[detailed balance with unit sticking on r2SCAN+rVV10//rev-vdW-DF2] atomic F adsorbed on Co/Si-terminated CoSi(100) (remark: the same calculation in rev-vdW-DF2 missed its lab check on binding energies; the slab's lower magnetic state isn't used): log10 of the rate constant for desorption in s⁻¹ at 200 °C = -37.6, log10 of the rate constant for desorption in s⁻¹ at 300 °C = -28.5, log10 of the rate constant for desorption in s⁻¹ at 400 °C = -22.1
[HSE06] monoclinic hafnium oxide [No. 14], Mg dopant on a Hf site, energetically preferred configuration in each charge state (remark: not checked against measurements): minimum principal component of the elastic dipole tensor for q = 0 (positive = expansive) = -5.9 eV, P_2 (q = 0), elastic dipole tensor eigenvalue with P_1 ≤ P_2 ≤ P_3 (positive for expansion) = -2.2 eV, largest eigenvalue of the defect force-dipole tensor at charge 0 (positive when the defect expands the lattice) = 5.3 eV
[optB88-vdW//rev-vdW-DF2] SiHCl* on Si-terminated TaSi2(10-12) (remark: the same calculation in rev-vdW-DF2 missed its lab check): formation energy referenced to gas-phase SiH4, HCl and H2 = -1.52 eV
[RPBE on rescaled PBEsol geometries] titanium nitride (TiN) [No. 225], (112) facet, unreconstructed vicinal with (111) terraces ending in N, minimum-energy edge termination in PBEsol with chemical potentials halfway between their limits, least coordinated site 3-coordinate N, 0.33 N missing per repeat compared with bulk and terraces (remark: not checked against measurements): specific surface energy (chemical potentials midway between the pure elements' limits) = 2.25 J/m^2
[ωB97M-V/C-PCM//B3LYP-D4] aqueous cleavage of the Si-C bond of Si(OH)3-CH2NH2 (a cluster model of a low-k film, as made or after a plasma) by HF2⁻, 3 additional explicit water molecules, 1 M etchant, associative mechanism (remark: this method missed its lab check; the change with temperature is unreliable; B3LYP-D4 and ωB97M-V disagree, so the saddle may be misplaced): log10 k (Eyring, per bond, k in s⁻¹, 80 °C, 1 M etchant) = -1.8
[r2SCAN+rVV10] freestanding Hf0.5Zr0.5O2 membrane with (001) faces and 4 cation layers, derived from the tetragonal P42/nmc polymorph, indices based on a 3.6 × 3.6 × 5.2 Å unit cell, layered Hf/Zr ordering, bare surfaces (remark: not checked against measurements; it may have no barrier to the lower form; only metastable): average bond length in cation layer 1 from the surface (averaged over both surfaces) = 2.046 Å, average bond length in cation layer 2 from the surface (averaged over both surfaces) = 2.097 Å
[optB88-vdW//r2SCAN+rVV10] amorphous SiO2 with 4.1 OH per nm², reaction O-H* + SiMe(NMe2)3 → O-SiMe(NMe2)2* + HNMe2 (SiMe(NMe2)3 = tris(dimethylamino)(methyl)silane), 1.45 nm² cell (remark: r2SCAN+rVV10 missed its lab check on barriers; one patch of a glass that a learned potential made; the slab has a lower form): activation energy from the adsorbed state = 0.68 eV, TS energy relative to separated reactants = -0.78 eV, largest local barrier along the path, from an on-path minimum = 0.94 eV
[PBEsol] Mo3Al [No. 223], Mo vacancy (remark: the same calculation in r2SCAN missed its lab check on diffusion in compounds): effective formation energy at 300 °C and exact stoichiometry = 3.26 eV
[r2SCAN+rVV10//rev-vdW-DF2] the reaction CHCCHC* + O* → CCHCC* + OH* on Co(0001) (remark: the same calculation in rev-vdW-DF2 missed its lab check; its magnetic state may differ from rev-vdW-DF2's): activation barrier with respect to the separately adsorbed reactants = 1.49 eV
[ωB97X-D3(BJ)] reactant complex of the gas-phase reaction Ru(EtCp)(dmpd) + C6H5OH → Ru(OC6H5)(dmpd) + EtCpH, singlet; second reactant: a molecular model of a phenolic hydroxyl; surface modeled: an oxidised carbon mask, or a resist; EtCpH: 1-ethylcyclopentadiene, dmpd: 2,4-dimethylpentadienyl: S_rel (298 K, 1 bar, separated reactants as zero) = -181.1 J/(mol K), net Hirshfeld charge on the first reactant moiety = 0.07 e
[r2SCAN on r2SCAN+rVV10 geometries] clean Si(100)-p(2×2) surface with asymmetric dimers, N atom (bonded to 2 C and Hf) of intact adsorbed HfCp(NMe2)3, at a coverage of 0.85/nm² (remark: partly dissociated, with a bond stretched by over 18%): Bader charge on N in the ground state = -1.24 e, Q_Bader of N (final state, incl. core-hole charge) = -1.19 e, Bader electrons gained by the adsorbate upon core-hole creation (overestimates the charge transfer) = 0.28
[RPBE] Al at the coincidence interface of Ru(0001) with N-terminated TiN(111), one solute atom per 1.01 nm², matched at 16:13 surface cells, rotated by 13.9°, TiN strained by 0.3% and 0.3% (remark: the same calculation in r2SCAN missed its lab check; an idealized interface, with no sites tried inside the TiN): ΔW_sep per solute atom (Rice-Wang), solute on the TiN fracture surface, negative for embrittlement = -0.13 eV
[LC-ωPBE] unsaturated bond on a Ga atom bonded to three N atoms, close to the interface of SiO2 on the polar faces of GaN, 0.7 Å into the GaN from interface 1, the Ga face, (0001), of GaN against SiO2, total charge 0, reaction: Ga• + H2 → Ga-H + H (remark: one path at one site in one model; the released atom ends up bonded, not free; more than one step, with one saddle converged; not checked against measurements): TS energy referenced to the separated reactants, neutral dangling bond and gas-phase H2 = 1.15 eV
[RPBE//rev-vdW-DF2] MoCl5 adsorbed on Mo(321) precovered with 10.8 H per nm², 1.11 nm² cell (remark: the same calculation in rev-vdW-DF2 missed its lab check on clean surfaces; the layer rearranges into a higher form than its reference, and a lower one may exist; it may split as it lands): chemisorption or physisorption energy (negative if bound) = -2.62 eV
[r2SCAN with HSE06 band edges + a hydrogenic model with r2SCAN's band mass] hexagonal gallium nitride, O dopant on a N site (remark: the host's gap may be too narrow; this method missed its lab check): E(0/+) - E_VBM = 3.19 eV, E_CBM - E(0/+) = 0.03 eV; vs lab value: GaN (P63mc): defect level below the conduction band = 32.6 meV, or 0.0326 eV (for O, shallow donor, tentative O assignment, optical measurements); GaN (wurtzite, P63mc): defect level below the conduction band = 33 meV (for O, donor)
[r2SCAN+rVV10] GaCl3 adsorbed on Ru(0001)-(2×2)-O with 0.25 ML O in hcp hollows, coverage 0.99 per nm², reacted: split into GaCl (on Ru) and 2 × Cl (on Ru), 2 Ga-Cl bonds opened (remark: not checked against measurements; counts from the monomer, though the vapour can be largely dimers; other products may be lower): reactive adsorption energy from the gas (negative if exothermic) = -2.76 eV
[HSE06 on r2SCAN geometries] a-InGaZnO4 obtained at a quenching rate of 270 K ps⁻¹, In atom (neighbours O at 2.12, 2.15, 2.18, 2.21, 2.28 and 2.28 Å; nearest metal Zn at 3.05 Å; 5.17 Å from the defect) at an O vacancy (charge +1; the missing O was bonded to 2 In and 1 Ga; nearest metals In at 1.1 Å, In at 2.4 Å, Ga at 2.9 Å, Ga at 3.3 Å and Zn at 3.7 Å) (remark: a learned potential made the glass; the structure isn't a minimum in HSE06; this form is never the stable one in HSE06): s-like net spin within the atom's PAW radius = 0.001 electrons, on-site p spin magnetisation within the PAW radius = 0.001 electrons, atomic d spin population ρ_d within the PAW radius = 0.000 electrons
[HSE06-D3(BJ)//r2SCAN+rVV10] clean MgO(100) slab, reaction Mg(CF3COO)* + CF3COOH(g) → Mg(CF3COO)2* + H* (on O) at a top Mg atom (originally bonded to 5 O), 1.41 nm² surface cell (remark: not checked against measurements; a state may be metastable): reaction energy of the ligand's uptake = -0.99 eV
[HSE06] a Si vacancy near the interface of Si4O5N2 on Si(001), 0.6 Å into the Si from interface 2, at a site bonded to 2 O + 2 Si (remark: one site in one model; the defect moves or rebonds away from this site): integrated spin density in charge state -1 = 1 μ_B, minimum cross-vacancy O-Si distance, q = -1 = 1.64 Å, Hirshfeld spin population of the most spin-polarized atom, Si, charge state -1 = 0.45 μ_B
[ωB97X-D3(BJ)] gaseous Mo(acac)2, name: bis(acetylacetonato)molybdenum: ZPVE = 6.178 eV
[r2SCAN+rVV10] non-crystalline silicon oxycarbide containing 9 atom % C but no H (simulation cell Si42C10O64), reaction Si-O + HCl → Si-Cl + H-O of one molecule with one Si-O bond, product of the attack on Si with 3 O and 1 C neighbours, at one 1.7 Å bond chosen for a low-lying transition state, the departing O joined to 2 Si at 125° to the bond (remark: the glass is a bond-switching model): interatomic distance from the attacked Si center to the leaving-group O = 3.41 Å, interatomic distance from the attacked Si center to the Cl of the reacting molecule = 2.05 Å, Cl(molecule)–H(transferred) distance = 2.49 Å, O···H distance (leaving atom to transferred atom) = 0.97 Å
[HSE06 on r2SCAN+rVV10 geometries] Pca21-phase ZrO2 doped with 3.12% Y and 3.12% Ga (cation-site basis) and containing 1.56% compensating O vacancies (O-site basis), stress-free, one Zr30YGaO63 SQS, homogeneous ferroelectric reversal, oxygen shifting across the cation planes via the Pbcm phase (remark: not checked against measurements): polarisation switching barrier = 150.5 meV per formula unit
[r2SCAN ΔSCF on HSE06 geometries] Si(110)/SiO2/HfO2 stack, O atom (bonded to 2 Si at 1.62 to 1.65 Å with an angle of 138°; 3.3 Å from the defect's centre; 0.7 Å into the amorphous SiO2 from the Si/SiO2 interface at the channel's upper face) at a Si dangling bond (backed by three Si, a centre of the Pb family) (charge +1; 1.1 Å into the Si from the Si/SiO2 interface at the channel's upper face) in a stack (remark: atoms' shifts narrowly missed their lab check; one small model of the interface): O 1s core-level shift relative to the same atom in the defect-free structure = 0.29 eV
[r2SCAN-D4//ωB97X-D3(BJ)] the gas-phase reaction MoOCl4 + cyclo[CH2SiH2CH2SiH2] → MoO(CH2SiH2CH2SiH2Cl)Cl3, second reactant: a molecular model of a carbosilane ring of two Si; surface modeled: a low-k organosilicate (remark: not checked against measurements): heat of reaction ΔH at 298 K = -92.5 kJ/mol
[RPBE on rescaled r2SCAN geometries] rhodium aluminide (RhAl) [No. 221], one B atom captured by the Rh monovacancy, B coordinated by 8 Al and 6 Rh (remark: not checked against measurements): interstitial B–vacancy binding energy without zero-point correction (positive = attractive) = 1.17 eV, B–vacancy binding energy (relative to interstitial B, positive for attraction, with r2SCAN ZPE correction) = 1.25 eV
[r2SCAN] peroxide defect (q = +2) formed by hole self-trapping in amorphous In-Zn oxide with In:Zn = 1:1, in a few-Å radius around an O site at the VB edge (original nearest neighbors Zn 1.90 Å, Zn 1.92 Å, In 2.13 Å), E_F at the CB edge, perfect film as reference (remark: a learned potential made the glass; not checked against measurements, and a related check on crystals missed; one site in one model; includes a lasting rearrangement of the glass; the holes would rather be in the valence band): energy of formation for charge state +2 = 2.14 eV
[r2SCAN] copper (Cu) [No. 225], interstitial B-B pair, supercell: 108 sites, separation: 1.75 Å, shared host neighbors: 2, Cu neighbors of each B: 6 (remark: not checked against measurements; the lone B has another site of nearly the same energy; the interaction reaches far, so further shells and periodic images may matter): binding energy E_b (positive values indicate an attractive interaction) = 0.363 eV
[LAK ΔSCF on r2SCAN geometries] W(110)/a-HfO2/W(110) stack with 6.2 extra O atoms per nm², Hf atom (bonded to 6 O at 2.04 to 2.43 Å; 3.2 Å into the amorphous HfO2 from the electrode's outer plane) in a stack (remark: atoms' shifts narrowly missed their lab check; one small model of the interface; the stack has a lower, rebuilt form; a final state screened by an electron from the metal, up to 1 eV under the poorly screened one; the oxide's binding energies are probably too high): ΔE_B(Hf 4f) relative to HfF4 vapor (solid referred to the Fermi level, vapor to the vacuum level) = -8.14 eV
[r2SCAN] niobium arsenide (NbAs) [No. 109], suspended (001)-oriented film, 1.18 nm in thickness,, asymmetric slab of 8 atomic layers, ordered N adlayer (8.3 atoms/nm²) on the Nb-terminated top surface, 300 K, transport along the lower-conductivity in-plane <100> direction (remark: not checked against measurements): ballistic conductance normalised to width = 4.74 G₀/nm, area-specific ballistic conductance G_bal/A = 0.311 ×10¹⁵ S/m², ballistic conductance per unit area normalised by its bulk value = 6.17, fraction of bulk conductivity at the same constant scattering time = 4.26
[r2SCAN] molybdenum phosphide (MoP) [No. 187], WC-type, uniaxial tension along [10-10], other stress components relaxed: transverse strain perpendicular to the loading direction and to [-12-10] at 15% tensile strain = -3.7 %, transverse strain perpendicular to the loading direction and to [-12-10] at 17.5% tensile strain = -4.6 %, transverse strain perpendicular to the loading direction and to [-12-10] at 18.4% tensile strain = -5.1 %, transverse strain perpendicular to the loading direction and to [-12-10] at 20% tensile strain = -5.8 %, transverse strain perpendicular to the loading direction and to [-12-10] at 22.5% tensile strain = -7.8 %
[r2SCAN] an O vacancy near the interface of monoclinic HfO2(001) on amorphous SiO2, 0.2 Å into the monoclinic HfO2 from interface 1, total charge +2, reaction: H in the O vacancy + H on a nearby anion → the vacancy + H2 (remark: one path at one site in one model; the bonds that change differ from those named; may include a change elsewhere in the stack; not checked against measurements): E_FS − E_IS = -1.72 eV
[r2SCAN] amorphous phase of In-Ga-Zn-O with 1:3:2 cation stoichiometry, O atom (of a hydroxyl; neighbours Zn at 2.00 Å (which has 4 O), Zn at 2.06 Å (4 O), In at 2.26 Å (5 O); H at 1.000 Å; 1.0 Å from the defect) at interstitial H (charge +1; as a hydroxyl; nearest metals Zn at 2.5 Å, In at 2.5 Å, Ga at 2.5 Å, Zn at 2.6 Å and In at 2.7 Å) (remark: such values missed their lab check; a learned potential made the glass): ¹⁷O quadrupole coupling constant (C_Q) = -2.77 MHz, EFG asymmetry parameter η = 0.80